Calculated properties

We ran r2SCAN+rVV10 on cubic CsKSnI (F-43m, no. 216) and found that its enthalpy of formation is -0.99 eV/atom.

When stannite Cu2ZnSiTe4 (I-42m, no. 121) is calculated with DD-r2SCANH with spin-orbit coupling, the offset of the lowest direct gap above the band gap computed with DD-r²SCANH is 0.11 eV.